Computed values

[RPBE + harmonic transition-state theory on rescaled rev-vdW-DF2 geometries and vibrations] N ingress at the Al-terminated (110) face of Al3Ta, 1.4 N/nm², most stable site at depth ≤ 2.15 Å → most stable site at 2.15–5 Å depth (remark: not checked against measurements): log10 k (k in s⁻¹) at 200 °C = -0.3, log10 k (k in s⁻¹) at 300 °C = 2.0, log10 k (k in s⁻¹) at 400 °C = 3.6
[transition-state theory on r2SCAN+rVV10] amorphous WO3, reaction W-O + HCl → W-Cl + H-O of one molecule with one W-O bond, at one 1.7 Å bond picked for a low transition state, with the attacked W bonded to 5 O, and the leaving O to 1 W (remark: not checked against measurements; a learned potential made the glass; other bonds change too; its cells are open ones, with large voids; the search is unsure in glasses with a metal; rough, as the saddle's unstable mode wasn't resolved; the attacked bond doesn't fully break; no tunnelling or back reaction): log10(k/s⁻¹) at 400 °C, with the molecule already next to the bond = 10.4, log10 of the number of reactions per bond per second at 400 °C when equilibrated with the gas at 1 bar = 6.6, log10(k/s⁻¹) at 900 °C, with the molecule already next to the bond = 10.9, log10 of the number of reactions per bond per second at 900 °C when equilibrated with the gas at 1 bar = 6.1
[transition-state theory on r2SCAN+rVV10] BPSG with an atomic ratio B:P:Si = 3:2:14 (modeled as Si28B6P4O75), reaction B-O + HBr → B-Br + H-O of one molecule with one B-O bond, single site picked for low TS energy, d(B–O) = 1.38 Å, attacked B coordination 3 O, leaving O coordination 1 B + 1 Si, ∠B–O–Si = 127° (remark: not checked against measurements; the glass is a bond-switching model; may be several orders of magnitude too high; no tunnelling or back reaction): log10(k/s⁻¹) at 25 °C, with the molecule already next to the bond = -8.1, log10 of the number of reactions per bond per second at 25 °C when equilibrated with the gas at 1 bar = -8.1
[BEEF-vdW + harmonic transition-state theory on rescaled rev-vdW-DF2 geometries and vibrations] inward diffusion of S at the Ru(10-10) surface, 1.4 S atoms/nm², from its most stable site on the surface to that 2.15 to 4.3 Å deep (remark: not checked against measurements; rough, as the saddle is mainly a motion of other atoms; the saddle leads to a state with a displaced host atom): log10 k (k in s⁻¹) at 200 °C = -54.5, log10 k (k in s⁻¹) at 300 °C = -42.8, log10 k (k in s⁻¹) at 400 °C = -34.7
[transition-state theory on r2SCAN+rVV10] amorphous GeS2 network, reaction S-S + NH3 → S-NH2 + H-S of one molecule with one S-S bond, at one 2.06 Å bond picked as typical, with the attacked S bonded to 2 S, and the leaving S to 1 S and 1 Ge at an angle of 96° to the bond (remark: not checked against measurements; a learned potential made the glass; may be several orders of magnitude too high; no tunnelling or back reaction): log10(k/s⁻¹) at 25 °C, with the molecule already next to the bond = -15.9, log10 of the number of reactions per bond per second at 25 °C when equilibrated with the gas at 1 bar = -16.4
[BEEF-vdW + harmonic transition-state theory on rescaled rev-vdW-DF2 geometries and vibrations] inward hopping of F atoms at the TiSi(210) surface with Si/Ti termination, axes b < c < a, 1.0 F atoms/nm², from its most stable site up to 2.15 Å deep to that 2.15 to 4.3 Å deep (remark: not checked against measurements; a host atom moved far off its site; the saddle leads to a state with a displaced host atom): log10 k (k in s⁻¹) at 200 °C = 0.7, log10 k (k in s⁻¹) at 300 °C = 2.8, log10 k (k in s⁻¹) at 400 °C = 4.3
[RPBE + harmonic transition-state theory on rescaled rev-vdW-DF2 geometries and vibrations] O ingress at the Si-terminated (011) face of PtSi, b < a < c setting, O coverage 1.3 nm⁻², lowest-energy site ≤ 2.37 Å deep → lowest-energy site 2.37–4.73 Å deep (remark: not checked against measurements; metastable, as a structure with a displaced host atom lies lower): log10 k (k in s⁻¹) at 200 °C = -1.1, log10 k (k in s⁻¹) at 300 °C = 1.4, log10 k (k in s⁻¹) at 400 °C = 3.1
[transition-state theory on r2SCAN+rVV10] amorphous Si4O5N2, reaction Si-N + HCl → Si-Cl + H-N of one molecule with one Si-N bond, at one 1.71 Å bond picked as typical, with the attacked Si bonded to 1 O and 3 N, and the leaving N to 3 Si at angles of 113° and 119° to the bond (remark: not checked against measurements; a learned potential made the glass; may be several orders of magnitude too high; the highest of 2 saddles; the attacked bond doesn't fully break; no tunnelling or back reaction): log10(k/s⁻¹) at 25 °C, with the molecule already next to the bond = -8.4, log10 of the number of reactions per bond per second at 25 °C when equilibrated with the gas at 1 bar = -17.8
[r2SCAN+rVV10 + harmonic transition-state theory on rescaled rev-vdW-DF2 geometries and vibrations] Cl ingress at the Sc-terminated (010) face of ScSi, axes c < a < b, 1.7 Cl atoms/nm², from its most stable site on the surface to that 2.15 to 4.3 Å deep (remark: not checked against measurements; the saddle leads to a state with a displaced host atom): log10 k (k in s⁻¹) at 200 °C = -53.5, log10 k (k in s⁻¹) at 300 °C = -42.0, log10 k (k in s⁻¹) at 400 °C = -34.0
[r2SCAN+rVV10 + harmonic transition-state theory on rescaled rev-vdW-DF2 geometries and vibrations] fluorine outdiffusion at the molybdenum (100) surface, fluorine at 1.3 atoms/nm², resurfacing from the most favorable site at most 2.15 Å deep to the most favorable surface site (remark: not checked against measurements): log10 k (k in s⁻¹) at 200 °C = 9.1, log10 k (k in s⁻¹) at 300 °C = 9.6, log10 k (k in s⁻¹) at 400 °C = 10.0
[r2SCAN+rVV10 + harmonic transition-state theory on rescaled rev-vdW-DF2 geometries and vibrations] outward diffusive transport of N at the mixed Al–Ru termination of RuAl(110), N adlayer at 5.3 at./nm² (4 at./cell), only the most weakly held atom starting below the surface, from its energetically preferred site within a depth of 2.15 Å to its preferred surface site (remark: not checked against measurements; the slab may have a lower magnetic state): log10 k (k in s⁻¹) at 200 °C = 7.2, log10 k (k in s⁻¹) at 300 °C = 8.2, log10 k (k in s⁻¹) at 400 °C = 8.9
[RPBE + harmonic transition-state theory on rescaled rev-vdW-DF2 geometries and vibrations] outward hopping of atomic nitrogen at Si-terminated tetragonal WSi2(112), weakest-bound N_ads of 8 per cell (9.7 atoms nm⁻²), starting 2.15–4.3 Å below the surface and ending in the first 2.15 Å below it, both at minimum-energy sites, coadsorbates staying on the surface (remark: not checked against measurements; the layer reconstructs the surface, and other reconstructions may be lower): log10 k (k in s⁻¹) at 200 °C = 5.0, log10 k (k in s⁻¹) at 300 °C = 6.4, log10 k (k in s⁻¹) at 400 °C = 7.4
[rev-vdW-DF2 + harmonic transition-state theory] O out-diffusion at the Si-terminated MnP-type RhSi(011) surface, cell axes ordered b < a < c, 5.1 atoms/nm² of O (4 per cell), weakest-bound adatom, from the most stable site no deeper than 2.15 Å out to the most stable surface site, remaining adatoms on the surface (remark: not checked against measurements; the saddle leads to a state with a displaced host atom): log10 k (k in s⁻¹) at 200 °C = 5.1, log10 k (k in s⁻¹) at 300 °C = 6.4, log10 k (k in s⁻¹) at 400 °C = 7.4
[r2SCAN+rVV10 + harmonic transition-state theory on rescaled rev-vdW-DF2 geometries and vibrations] outward diffusion of H at the Si/Ti-terminated C54-TiSi2(131) surface, axes a < b < c, the most weakly bound atom of an adsorbed layer of 9.5 H atoms/nm² (7 per cell), with the others left on the surface, from its most stable site 2.15 to 4.3 Å deep to that up to 2.15 Å deep, no tunneling (remark: not checked against measurements): log10 k (k in s⁻¹) at 200 °C = 7.7, log10 k (k in s⁻¹) at 300 °C = 8.7, log10 k (k in s⁻¹) at 400 °C = 9.3
[rev-vdW-DF2 + harmonic transition-state theory] F ingress at the Si-terminated (011) face of IrSi, axis setting b < a < c, 1.3 F atoms nm⁻², from the most stable adsorption site to that in the 0–2.15 Å depth window (remark: not checked against measurements; the saddle leads to a state with a displaced host atom): log10 k (k in s⁻¹) at 200 °C = -46.8, log10 k (k in s⁻¹) at 300 °C = -36.5, log10 k (k in s⁻¹) at 400 °C = -29.2
[RPBE + harmonic transition-state theory on rescaled rev-vdW-DF2 geometries and vibrations] outward diffusive transport of O at the mixed Ni–Si termination of NiSi(010), cell convention b < a < c, O, 1.7 nm⁻², most stable site with depth d ≤ 2.15 Å → most stable site on the surface (remark: not checked against measurements; a whole plane shifted sideways, so it may depend on the slab's size; a lower route may have been missed; rough, as the saddle is mainly a motion of other atoms): log10 k (k in s⁻¹) at 200 °C = 7.1, log10 k (k in s⁻¹) at 300 °C = 8.1, log10 k (k in s⁻¹) at 400 °C = 8.9
[RPBE + harmonic transition-state theory on rescaled rev-vdW-DF2 geometries and vibrations] inward hopping of O at the Ti (0001) facet, 1.9 O atoms per nm², from the lowest-energy adsorption site to the lowest-energy subsurface site at depth ≤ 2.15 Å (remark: the same calculation in rev-vdW-DF2 missed its lab check; magnetic, but relaxed without spin): log10 k (k in s⁻¹) at 200 °C = -6.6, log10 k (k in s⁻¹) at 300 °C = -3.2, log10 k (k in s⁻¹) at 400 °C = -0.7
[transition-state theory on r2SCAN+rVV10] amorphous Nb2O5 network, reaction Nb-O + HF → Nb-F + H-O of one molecule with one Nb-O bond, a single typical 1.9 Å bond between the attacked Nb (bound to 6 O) and the leaving O (bound to 3 Nb, angles to the bond 106° and 131°) (remark: not checked against measurements; a learned potential made the glass; other bonds change too; the search is unsure in glasses with a metal; includes the molecule's move from another atom, where it may react more easily; the attacked bond doesn't fully break; no tunnelling or back reaction): log10(k/s⁻¹) at 400 °C, with the molecule already next to the bond = 8.2, log10(k/s⁻¹) at 900 °C, with the molecule already next to the bond = 10.0
[BEEF-vdW + harmonic transition-state theory on rescaled rev-vdW-DF2 geometries and vibrations] outward diffusion of F at the Si-terminated Mo3Si(110) surface, the most weakly bound atom of an adsorbed layer of 10.3 F atoms/nm² (7 per cell), with the others left on the surface, from its most stable site 2.15 to 4.3 Å deep to that up to 2.15 Å deep (remark: not checked against measurements): log10 k (k in s⁻¹) at 200 °C = 10.2, log10 k (k in s⁻¹) at 300 °C = 10.7, log10 k (k in s⁻¹) at 400 °C = 11.0